Calculated properties

Compound, Space group, Functional, Result
ordered GeTe0.25S0.75, Pmn2_1, G0W0 from r2SCAN, calculated electronic energy gap Eg in the G0W0 approximation 1.00 eV
Y4AlSe2, I4/mmm, r2SCAN meta-GGA, density ρ 4.92 g/cm3; energy relative to the most stable decomposition products 98 meV/atom; E_coh per atom 4.81 eV per atom; density of states at the Fermi energy 0.23 per eV per atom
HfZn(310) surface, Pm-3m, r2SCAN meta-GGA, E_vac − EF 4.0 eV
AgInTeSe, I2_12_12_1, r2SCAN+rVV10, volume 30 Å³/atom